HgMg4Se2Te3 [R3m] | AM05 | hole mass (harmonic mean over directions): 0.274 m_e
carbon ditelluride (CTe2) [Pnma, no. 62] | r2SCAN+rVV10 | theoretical smallest direct gap: 1.066 eV
Ca3MnN3 [Cmcm] | AM05 (remark: not the ground state; doubtful: the smearing may have much effect on the result) | largest spin moment on one atom: 1.431 μB
InBr2I [P6_3/mmc, no. 194] | hybrid DFT (HSE06) (remark: doubtful: two programs disagree under PBEsol) | volume: 50 Å³ per atom